single In adatom at an A step (with a square microfacet) of Au(111) / RPBE (remark: the same calculation in r2SCAN+rVV10 missed its lab check on metal adatoms) / adsorption energy at the step's foot, from the free atom (negative if bound): -2.635 eV
a single Pd adatom at an A step (with a square microfacet) of Ag(111) / RPBE (remark: the same calculation in r2SCAN+rVV10 missed its lab check on metal adatoms) / adsorption energy at the step's foot, from the free atom (negative if bound): -2.697 eV
single Ta adatom at an A step (with a square microfacet) of Ir(111) / r2SCAN+rVV10 (remark: this method missed its lab check on metal adatoms) / adsorption energy at the step's foot, from the free atom (negative if bound): -10.056 eV
Zn adatom at a close-packed Rh(100) step / r2SCAN+rVV10 (remark: this method missed its lab check on metal adatoms; the program warned about an electronic state; the slab's magnetism may be an artefact) / adsorption energy at the step's foot, from the free atom (negative if bound): -3.056 eV
a single Bi adatom at a B step (with a triangular microfacet) of Al(111) / r2SCAN+rVV10 (remark: this method missed its lab check on metal adatoms) / adsorption energy at the step's foot, from the free atom (negative if bound): -3.186 eV
Ti adatom at a close-packed Ta(110) step / r2SCAN+rVV10 (remark: this method missed its lab check on metal adatoms; functionals disagree on its spin; the slab's magnetism may be an artefact) / adsorption energy at the step's foot, from the free atom (negative if bound): -5.341 eV
single Zn adatom at an A step (with a square microfacet) of Pd(111) / RPBE (remark: the same calculation in r2SCAN+rVV10 missed its lab check on metal adatoms; the slab's magnetism may be an artefact) / adsorption energy at the step's foot, from the free atom (negative if bound): -1.996 eV
single Mn adatom at an A step (with a square microfacet) of Mg(0001) / GGA-PBEsol (remark: the same calculation in r2SCAN+rVV10 missed its lab check on metal adatoms; the adatom is metastable, as it's lower once it enters or rearranges the surface) / adsorption energy at the step's foot, from the free atom (negative if bound): -2.588 eV
In adatom at a close-packed Mo(110) step / RPBE (remark: the same calculation in r2SCAN+rVV10 missed its lab check on metal adatoms) / adsorption energy at the step's foot, from the free atom (negative if bound): -3.130 eV
single Zr adatom at an A step (with a square microfacet) of Pt(111) / GGA-PBEsol (remark: the same calculation in r2SCAN+rVV10 missed its lab check on metal adatoms; the adatom is metastable, as it's lower once it enters or rearranges the surface) / adsorption energy at the step's foot, from the free atom (negative if bound): -9.986 eV
Ni/Hf(0001) (single adatom, B step, triangular microfacet) / r2SCAN+rVV10 (remark: this method missed its lab check on metal adatoms; the slab's magnetism may be an artefact) / adsorption energy at the step's foot, from the free atom (negative if bound): -5.421 eV
Bi adatom at a close-packed Nb(110) step / GGA-PBEsol (remark: the same calculation in r2SCAN+rVV10 missed its lab check on metal adatoms) / adsorption energy at the step's foot, from the free atom (negative if bound): -5.132 eV
Ir adatom at a close-packed Ni(100) step / r2SCAN+rVV10 (remark: this method missed its lab check on metal adatoms; the adatom is metastable, as it's lower once it enters or rearranges the surface) / adsorption energy at the step's foot, from the free atom (negative if bound): -6.595 eV